formula	case	theory	remark	result
MoO₂Cl₂ adsorbed on the clean m-ZrO₂(1̄11) surface	adsorbed without dissociation, 0.75/nm²	RPBE-D3//r2SCAN+rVV10	not checked against measurements; at best metastable, as a reacted form is lower in r2SCAN+rVV10	binding energy to the surface (negative if bound) -2.10 eV
amorphous InGaZnO_x (In/Ga/Zn molar ratio 2/2/1)	In atom (bonded to 6 O at 2.14 to 2.32 Å), pristine structure from quench run 1	HSE06 on r2SCAN geometries	such values missed their lab check, which had only other elements; a learned potential made the glass	nuclear quadrupole interaction constant C_Q(¹¹⁵In) 128 MHz
Rh(cyclo[CCH2CH2CHCHCH2CH2CH])(EtCp) adsorbed on Rh(211)	-	optB88-vdW//rev-vdW-DF2	the same calculation in rev-vdW-DF2 missed its lab check	ΔE_f (vs. Rh(s), CH₄(g), H₂(g)) 11.93 eV
NH₂NH adsorbed on the Mo(110) surface precovered with 6.2 × 10^14 Br atoms/cm²	surface cell area 1.12 nm²	r2SCAN+rVV10//rev-vdW-DF2	the same calculation in rev-vdW-DF2 missed its lab check on clean surfaces	formation energy ΔE_f with respect to gaseous NH₃ and H₂ 0.09 eV; ΔE_ads relative to the clean surface (positive = weaker adsorption) 0.44 eV
InGaZnO₄ (amorphous, low density, 4.75 g/cm³)	Ga atom (neighbours O at 1.82, 1.83, 1.85 and 1.88 Å; nearest metal Ga at 2.85 Å; 4.77 Å from the defect) at an O vacancy holding one H (charge 0; as H on metal; the missing O was bonded to 2 In and 1 Ga; nearest metals Ga at 1.7 Å, In at 2.7 Å, Zn at 3.3 Å, Ga at 3.3 Å and In at 3.4 Å)	r2SCAN	not checked against measurements; a learned potential made the glass; this method's Ga and In couplings were 30 to 70% too small in two measured radicals; the isotropic part lacks core polarization	isotropic average Tr(A)/3 of the ⁶⁹Ga hyperfine tensor 49.5 MHz; smallest-magnitude principal value of the ⁶⁹Ga hyperfine tensor 47.2 MHz; intermediate-magnitude ⁶⁹Ga A-tensor principal component 47.6 MHz; largest-magnitude ⁶⁹Ga A-tensor principal component 53.6 MHz
diamond cubic silicon	Cu on a lattice site (Cu_Si), lowest-energy structure taken separately for each charge	r2SCAN	the spin is unsure	lowest eigenvalue of the elastic dipole tensor in charge state -1, with the Fermi level at the VBM (positive for lattice expansion) -11.1 eV; intermediate principal value of the elastic dipole tensor (positive = expansive) for charge state -1, Fermi level at the VBM 1.5 eV; highest principal component of the elastic dipole tensor, P_max (charge state -1, Fermi level at the valence band maximum, positive for expansion of the host) 1.5 eV
substitutional silicon (Si_Ga) near the interface in an amorphous HfO₂-on-InGaZnO₄ stack, both layers amorphous	2.8 Å from interface 1 on the amorphous InGaZnO₄ side	HSE06	one site in one model; shallow levels aren't counted	thermodynamically stable charge state for all Fermi levels in the gap of amorphous InGaZnO₄ 1 e
amorphous InGaZnO_x (In/Ga/Zn molar ratio 1/3/2)	O atom (bonded to 2 In, 1 Ga and 1 Zn; 2.62 Å from the defect) at interstitial H (charge -1; as H on metal; nearest metals In at 1.8 Å, Zn at 2.2 Å, Zn at 2.9 Å, Zn at 2.9 Å and Ga at 3.1 Å)	r2SCAN	not checked against measurements; a learned potential made the glass; usually not the lowest form at this charge; includes a lasting rearrangement of the glass; without the cell's charged background, about 0.2 eV higher per unit of positive charge; with the core hole its sign may differ	ΔE_B(O 1s, initial state) with respect to the pristine-film O average 0.14 eV; change in the atom's initial-state O 1s binding energy on introducing the defect -0.34 eV
P42/nmc HfO₂ containing 3.12% uncompensated V_O per O site	unstrained Hf₃₂O₆₂ supercell	PBEsol	the same calculation in r2SCAN+rVV10 missed its lab check	relative energy (polar Pca2_1 phase = 0) 69.4 meV per formula unit
amorphous HfO₂ surface with an OH density of 6.7 nm⁻²	bis(ethylcyclopentadienyl)ruthenium adsorbed on a full inhibitor layer of butanethiol (bound by BuSH + OH* → C4H9S* + H2O; 3.3 per nm²), cell footprint 1.19 nm², gas pressure set to 10 Pa	transition-state theory on r2SCAN+rVV10	not checked against measurements; one patch of a glass that a learned potential made; with estimated vibrations	log10(θ) at adsorption-desorption equilibrium for the intact molecule, 250 °C, reactions ignored -7.4
amorphous Al2O3 with 7.2 OH per nm²	reaction Mo(CO)6 → Mo(CO)5* + CO at a full inhibitor layer of isopropanol (bound by iPrOH + OH* → C3H7O* + H2O; 3.6 per nm²), less one molecule per cell,, 1.11 nm² cell	r2SCAN+rVV10	not checked against measurements; one patch of a glass that a learned potential made; the slab has a lower form	transition-state energy relative to the separated reactants 0.95 eV; surface reaction barrier starting from the adsorbed state 1.65 eV; adsorbed-product state energy with respect to the isolated reactants 0.58 eV; ΔE_rxn (separated reactants → separated products) 0.67 eV
isolated nickel adatom on an unsupported phosphorene monolayer	-	HSE06	such sites, shapes and spins missed their lab check	total magnetic moment (spin only) in charge state +1 1 μB; nearest-neighbour Ni–P distance in charge state +1 2.24 Å; perpendicular height of the Ni atom above the sheet's outermost atomic plane for q = +1 1.09 Å; Bader charge of Ni for the defect in charge state +1 0.44 e; total magnetic moment (spin only) in charge state 0 0.0 μB; nearest-neighbour Ni–P distance in charge state 0 2.10 Å